Calculated properties

When a F substitutional on O in monoclinic HfO₂ [P2₁/c] (3-coordinate O site, mean O–Hf bond length 2.08 Å, spin-only moments 1 μB (charge 0) and 0 μB (charge -1)) is calculated with HSE06 (remark: the host also self-traps holes; such energies were too low in their lab check), the E_em^vert (h⁺ capture, initial q = -1) is 4.87 eV.

We ran HSE06 on an Os substitutional on Si in low quartz (O₂Si) (spin-polarized, total moment 3 μB at charge state -1 and 2 μB at charge state -2, not the lowest-energy structure but a metastable one at charge state -1) (remark: such energies were too low in their lab check) and found that its vertical emission energy for radiative electron capture at charge state -1 is 0.98 eV, its optical ionization energy (vertical) for electron detrapping from charge -2 is 3.62 eV, its E_em^vert (h⁺ capture, initial q = -2) is 4.21 eV and its vertical optical transition energy for hole ionization at q = -1 is 6.85 eV.

We ran HISS on a N-on-Si antisite in β-N₄Si₃ (spin-polarized, total moment 1 μB at charge state 0 and 0 μB at charge state -1, not the lowest-energy structure but a metastable one at charge state -1) (remark: such values missed their lab check) and found that its vertical emission energy for radiative electron capture at charge state 0 is 3.16 eV, its optical ionization energy (vertical) for electron detrapping from charge -1 is 4.64 eV, its E_em^vert (h⁺ capture, initial q = -1) is 1.99 eV and its vertical optical transition energy for hole ionization at q = 0 is 3.46 eV.

When Cl on C's site in 4H-SiC [P63mc] (on the hexagonal site of C, net spin 0 μB at charge +3 and 1 μB at charge +2, in a metastable form at charge +3) is calculated with HSE06 (remark: such energies were too low in their lab check), the vertical emission energy for radiative electron capture at charge state +3 is 1.02 eV, the optical ionization energy (vertical) for electron detrapping from charge +2 is 1.95 eV, the E_em^vert (h⁺ capture, initial q = +2) is 1.19 eV and the vertical optical transition energy for hole ionization at q = +3 is 2.12 eV.

When a vacancy of O in β-Ga2O3 [C2/m] (on the O site with 3 Ga neighbours at a mean 1.91 Å, net spin 0 μB at charge +2 and 1 μB at charge +1, in a metastable form at charge +2) is calculated with HISS (remark: one charge is never the lowest (negative U); the host also self-traps holes; such values missed their lab check), the E_em^vert (h⁺ capture, initial q = +1) is 1.90 eV.

We ran DD-r2SCAN on a Pd substitutional on Si in zinc-blende GeSi (alloy with ordered site occupancy, spin-only moment 1 μ_B at charge state +1, 0 μ_B at charge state 0) (remark: the same atoms are lower as another defect; the spin is unsure; such values missed their lab check) and found that its vertical emission energy for radiative electron capture at charge state +1 is 0.73 eV, its optical ionization energy (vertical) for electron detrapping from charge 0 is 0.96 eV, its E_em^vert (h⁺ capture, initial q = 0) is 0.14 eV and its vertical optical transition energy for hole ionization at q = +1 is 0.36 eV.

We ran r2SCAN on a Se substitutional on O in sapphire (Al₂O₃) (overall spin moment 1 μB when the defect charge is +5, 0 μB when it is +4) (remark: it has rearranged away from the named sites; an unsure charge correction; such energies were too low in their lab check) and found that its vertical emission energy for radiative electron capture at charge state +5 is 5.52 eV and its vertical optical transition energy for hole ionization at q = +5 is 1.63 eV.

We ran DD-r2SCAN on a Ga-on-N antisite in GaN (overall spin moment 2 μB when the defect charge is +2, 3 μB when it is +1) (remark: such values missed their lab check) and found that its vertical emission energy for radiative electron capture at charge state +2 is 1.56 eV, its optical ionization energy (vertical) for electron detrapping from charge +1 is 2.98 eV, its E_em^vert (h⁺ capture, initial q = +1) is 0.71 eV and its vertical optical transition energy for hole ionization at q = +2 is 2.13 eV.

We ran HSE06 on a substitutional Bi dopant in Si (overall spin moment 0 μB when the defect charge is +1, 1 μB when it is 0) (remark: depends on the cell's size; such energies were too low in their lab check) and found that its E_em^vert (h⁺ capture, initial q = 0) is 1.10 eV and its vertical optical transition energy for hole ionization at q = +1 is 1.12 eV.

We ran HISS on a Be substitutional on Al neighboring a vacancy on the Al sublattice in AlN (overall spin moment 0 μB when the defect charge is 0, 1 μB when it is -1) (remark: the spin is unsure; may be a broken-symmetry spin state; such values missed their lab check) and found that its vertical emission energy for radiative electron capture at charge state 0 is 3.73 eV, its optical ionization energy (vertical) for electron detrapping from charge -1 is 5.38 eV, its E_em^vert (h⁺ capture, initial q = -1) is 1.23 eV and its vertical optical transition energy for hole ionization at q = 0 is 2.88 eV.

When a Pt substitutional on Ga in monoclinic GaInO₄Zn [P2/m] (ordered-cation model, N↑ − N↓ equivalent to 1 μB at q = +2 and 0 μB at q = +1) is calculated with HISS (remark: such values missed their lab check), the vertical emission energy for radiative electron capture at charge state +2 is 2.17 eV and the vertical optical transition energy for hole ionization at q = +2 is 1.87 eV.

We ran DD-r2SCAN on W on Zr's site in monoclinic ZrO2 [P21/c] (net spin 1 μB at charge +1 and 2 μB at charge 0) (remark: the host also self-traps holes; such values missed their lab check) and found that its E_em^vert (h⁺ capture, initial q = 0) is 2.80 eV and its vertical optical transition energy for hole ionization at q = +1 is 4.80 eV.